First-principles data

We ran RPBE//r2SCAN+rVV10 on the removal of one surface atom as RuO3(g) on initially unpassivated ruthenium (10-10) surface with oxygen adsorbed to an areal density of 6.5 atoms/nm² (surface unit cell of 0.92 nm²) (remark: not checked against measurements; an upper bound; r2SCAN+rVV10's magnetism here may be an artefact) and found that its removal energy (at the easiest site found, with any ligands taken from the surface) is 5.89 eV.
We ran r2SCAN + T-matrix and Boltzmann transport on substitutional antimony on the boron site in zinc blende BP (q = +2, without phonon-carrier scattering) (remark: this method missed its lab check on dopants that give free carriers) and found that its lattice thermal conductivity at 300 K (1e17 defects/cm³) is 465 W/(m K), its lattice thermal conductivity at 300 K (1e18 defects/cm³) is 423 W/(m K), its lattice thermal conductivity at 300 K (1e19 defects/cm³) is 308 W/(m K), its lattice thermal conductivity at 300 K (1e20 defects/cm³) is 136 W/(m K) and its lattice thermal conductivity at 300 K (1e21 defects/cm³) is 39.0 W/(m K).
When orthorhombic IrSi (Pnma) (off-stoichiometric, +0.2 at.% Si) is calculated with PBEsol + transition-state theory with r2SCAN vibrations (remark: the same calculation in r2SCAN missed its lab check on diffusion in compounds; the perfect crystal would probably distort at 0 K; the crystal distorts easily, so it may depend on the cell; may not be converged with the cell's size; a lower path may exist), the Arrhenius activation energy at 300 °C of the net-transport (not tracer) diffusivity of Si (along b) is 1.89 eV, the log10 of the net-transport (not tracer) diffusivity of Si in cm²/s at 100 °C (along b) is -30.1, the log10 of the net-transport (not tracer) diffusivity of Si in cm²/s at 300 °C (along b) is -21.2 and the log10 of the net-transport (not tracer) diffusivity of Si in cm²/s at 400 °C (along b) is -18.7.
When initially bare GaAs(110), after adsorbing 2.2 HF per nm² (1.35 nm² cell) is calculated with r2SCAN+rVV10 (remark: from a provisional projection), the mean H-As ICOHP (added H bonded to 1 As) is -6.12 eV and the mean H-As bond order ICOBI (added H bonded to 1 As) is 0.94.
When polar orthorhombic (Pca21) Hf0.5Zr0.5O2 with Be on 3.12% of the cation sites and compensating vacancies on 1.56% of the O sites (stress-free, one quasi-random Zr16Hf15BeO63 cell, uniform polarization reversal with the polar and spacer layers swapping roles) is calculated with r2SCAN+rVV10 (remark: not checked against measurements), the energy of the reversed state relative to the start, with the dopants left in place is 4.1 meV per formula unit and the spontaneous polarization (half the charge switched along c) is 47.5 μC/cm².
We ran LC-ωPBE-D3(BJ)/SMD//B3LYP-D4 on the aqueous cleavage of the Ti-O bond of Ti(OH)3-OSi(OH)3 (a cluster model of a silicate of Ti) by water (hydrolysis pathway, in pure water, 3 extra water molecules treated explicitly) (remark: this method missed its lab check; includes the metal's uptake of water; the metal may hold too few waters; forms with a further bridge, which can be much lower, were left out) and found that its Gibbs energy of the reactant complex relative to the separated reactants (25 °C) is 3.8 kJ/mol, its Gibbs energy of the transition state relative to the separated reactants (Ti-O breaks, 25 °C) is 32.6 kJ/mol and its Gibbs energy of the product complex relative to the separated reactants (25 °C) is 21.8 kJ/mol.
We ran r2SCAN+rVV10 on the reaction BCl3 → BCl2* + Cl* (opening one of the surface's Si-Si bonds) on Si(100)-2×1:H, with a single H on every dimer atom (1.18 nm² surface unit cell) (remark: not checked against measurements) and found that its reaction energy (from the separated reactants to the adsorbed products, with the surface annealed) is -0.18 eV.
We ran HSE06 ΔSCF on r2SCAN+rVV10 geometries on a C atom (in a molecule with no bond to the surface; bonded to 3 H and C; one of 4 alike) of intact adsorbed SiH3(NiPr2) on am-SiO2 with a surface OH concentration of 4.1 per nm² (adsorbed at an areal density of 0.69/nm²) (remark: its lab check passed, but had no case like this; one small patch, and a learned potential made the glass; the surface is metastable, as it has a lower form; at best metastable, as a reacted form is lower) and found that its core-level C 1s binding energy (from the vacuum level of the adsorbate-free surface, calibrated to one measured line) is 290.41 eV.